DFT results

Formula & Symmetry & System & Theory & Remark & Surface energy per unit area [J/m2] \\
\hline
(11$\bar{2}$0)-oriented rhombohedral LaAlO$_3$ surface & R$\bar{3}$c & 5.4 Å film & PBE & - & 1.05 \\
(010)-oriented CuAl$_4$ surface & Immm & 7.7 Å film & rSCAN & doubtful: it includes the strain energy of another functional's geometry & 1.08 \\